ScOBr (C2/m) by HSE06+D3(BJ) => calculated E_g^dir 4.924 eV
wurtzite CdSe (P63mc) by rSCAN => calculated E_g^dir 1.075 eV; vs measured: band gap 1.75 eV (hexagonal, 293 K)
ZnSiP2 (Aem2), on the lattice of ZnGeP2 by GW (G0W0 from PBEsol) => calculated E_g^dir 0.954 eV; vs measured: unstrained ZnSiP2 (I-42d): smallest direct gap 3.03 eV (80 K, thermoreflection)
TiZr3S4Se4 (P3m1), -0.5% uniaxial strain along [1-100] by TASK => calculated E_g^dir 0.867 eV